{"compound": "bare Cu(111) slab", "system": "surface Cu atom (bonded to H and 9 Cu; level with the adsorbate-free surface's top heavy atom; one of 6 alike) beside reacted SnH4 (split into H2Sn (on Cu) and 2 × H (on Cu)), coverage 1.14 per nm²", "method": "r2SCAN ΔSCF on r2SCAN+rVV10 geometries", "remark": "its lab check passed, but had no case like this; other products may be lower", "Cu 2p3/2 binding energy (referenced to the Fermi level, calibrated to one measured line) [eV]": 932.69, "XPS chemical shift of Cu 2p3/2 from the substrate component [eV]": -0.12, "initial-state part of BE(Cu 2p3/2) − BE(substrate Cu 2p3/2) [eV]": -0.17, "final-state component of the Cu 2p3/2 CLS (referenced to the substrate line) [eV]": 0.05}